Computed values

r²SCAN predicts that BaSr₂La [P4/mmm] has an average volume per atom of 52.6 Å^3/atom.

G0W0+BSE gives Ga₂O₃ [Pbcn] (+2% axial strain in the [001] direction) a 589 nm refractive index with excitonic contributions included of 2.042. Measurements on unstrained Ga2O3 (C2/m) find a refractive index of 1.92 (at 589 nm).

r²SCAN gives Pb2GeSn [Pmm2] (at 3 GPa) a density of electronic states g(E) within roughly 0.2 eV on either side of the Fermi level of 0.192 states/eV per atom.

HSE12s gives Ta₄Pd [I4/mmm] (remark: without LO-TO splitting) an ω_max(Γ) of 191 cm⁻¹.